Calculated properties

| crystal | system | functional | Mo-H distance (bond that the reaction breaks) [Å] | Mo-H Mayer bond order (bond that the reaction breaks) | H-O distance (bond that the reaction breaks) [Å] | H-O Mayer bond order (bond that the reaction breaks) | Mo-O distance (bond that the reaction forms) [Å] | Mo-O Mayer bond order (bond that the reaction forms) |
|---|---|---|---|---|---|---|---|---|
| reactant complex of the gas-phase reaction MoH2Cp2 + Si(OOH)(OSiH3)3 → MoH(OOSi(OSiH3)3)Cp2 + H2 | singlet; second reactant: a molecular model of a hydroperoxide; surface modeled: silica | ωB97X-D3(BJ) | 1.67 | 0.80 | 0.99 | 0.86 | 3.54 | 0.00 |